Computed values

Task: estimate the HSE result for an O atom (bonded to 1 Si at 1.67 Å, 1 Ga at 2.04 Å and 1 In at 2.19 Å; 0.8 Å into the amorphous InGaZnO4 from the interface) in a stack of a-SiO2/a-InGaZnO4 stack (remark: one small model of the interface).
Answer: q_IAO(O) in the ground state -0.86 e

Task: estimate the HSE result for an O atom (bonded to 3 Si at 1.71 to 1.81 Å; 1.7 Å from the defect's centre; 2.8 Å into the amorphous SiO2 from the interface) at a Si dangling bond (backed by three O) (charge +1; 3.4 Å into the amorphous SiO2 from the interface) in a stack of (001)Si/SiO2 structure (model no. 4) (remark: one small model of the interface).
Answer: q_IAO(O) in the ground state -0.86 e

Q: What does HSE give for an O atom (bonded to 3 Si at 1.75 to 1.83 Å; 4.5 Å from the defect's centre; 3.3 Å into the amorphous SiO2 from the interface at the Si face (0001) of 4H-SiC) at an O vacancy (charge +2; 5.4 Å into the amorphous SiO2 from the interface at the Si face (0001) of 4H-SiC) in a stack of nitrided 4H-SiC/SiO2 stack with (0001) and (000-1) interfaces (remark: one small model of the interface; atoms move off their sites)?
A: The q_IAO(O) in the ground state is -0.82 e.

Q: What does HSE give for an O atom (bonded to 1 Si at 1.60 Å and 1 Al at 1.71 Å with an angle of 119°; 3.6 Å from the defect's centre; 1.1 Å into the amorphous SiO2 from the interface) at interstitial H (charge -1; 1.5 Å into the amorphous Al2O3 from the interface) in a stack of a-Al2O3/a-SiO2 stack (remark: one small model of the interface)?
A: The q_IAO(O) in the ground state is -0.93 e.

Task: estimate the HSE result for an O atom (bonded to 2 Al at 1.73 to 1.83 Å with an angle of 131°; 4.6 Å from the defect's centre; 2.7 Å into the amorphous Al2O3 from the interface) at an As vacancy (charge +3; 1.9 Å into the In0.5Ga0.5As from the interface) in a stack of Al2O3 on In0.5Ga0.5As(001) (cation-term.) (remark: one small model of the interface; the alloy is an ordered stand-in; includes a wider rearrangement of the stack; a bond of the stack has broken).
Answer: q_IAO(O) in the ground state -0.92 e

Task: estimate the HSE result for an O atom (bonded to 3 Al at 1.74 to 1.93 Å; 2.8 Å from the defect's centre; 3.5 Å into the amorphous Al2O3 from the interface) at an O vacancy (charge 0; 5.4 Å into the amorphous Al2O3 from the interface) in a stack of amorphous Al2O3 on β-Ga2O3(-201) (remark: one small model of the interface; the glass has partly ordered).
Answer: q_IAO(O) in the ground state -0.89 e

Task: estimate the HSE result for an O atom (bonded to 3 Hf at 1.94 to 2.21 Å; 3.2 Å from the defect's centre; 1.9 Å into the amorphous HfO2 from the interface) at an O vacancy with 2 N in place of 2 O beside it (charge +2; 0.8 Å into the amorphous InGaZn4O7 from the interface) in a stack of a-HfO2/a-InGaZn4O7 stack (remark: one small model of the interface; includes a wider rearrangement of the stack; atoms move off their sites).
Answer: q_IAO(O) in the ground state -0.77 e

Task: estimate the HSE06 on HSE06+D3(BJ) geometries result for an O atom (bonded to 4 Sn at 2.19 to 2.25 Å; 2.9 Å into the SnO from the interface) in a stack of amorphous Al2O3 on SnO(001) (remark: one small model of the interface).
Answer: q_IAO(O) in the ground state -0.84 e

Q: What does HSE give for an O atom (bonded to 3 Al at 1.76 to 1.98 Å; 4.8 Å into the amorphous Al2O3 from the SiO2/Al2O3 interface nearest the channel's lower face) in a stack of Al2O3/SiO2/Si(001) (remark: one small model of the interface)?
A: The q_IAO(O) in the ground state is -0.88 e.

Task: estimate the HSE result for an O atom (bonded to 1 Si at 1.60 Å and 1 Ga at 1.82 Å with an angle of 142°; 1.5 Å into the amorphous SiO2 from the interface) in a stack of a-SiO2/(-201) β-Ga2O3 heterostructure (remark: one small model of the interface).
Answer: q_IAO(O) in the ground state -0.88 e

Q: What does HSE give for an O atom (bonded to 3 Hf at 2.09 to 2.11 Å; 2.2 Å into the amorphous HfO2 from the interface) in a stack of amorphous HfO2 on amorphous InGaZnO4 (remark: one small model of the interface)?
A: The q_IAO(O) in the ground state is -0.78 e.

Q: What does HSE06 on HSE06+D3(BJ) geometries give for an O atom (bonded to 1 H at 0.96 Å and 3 Hf at 2.17 to 2.61 Å; 1.3 Å into the amorphous HfO2 from the interface) in a stack of a-HfO2/ML-MoS2 (remark: one small model of the interface)?
A: The q_IAO(O) in the ground state is -0.79 e.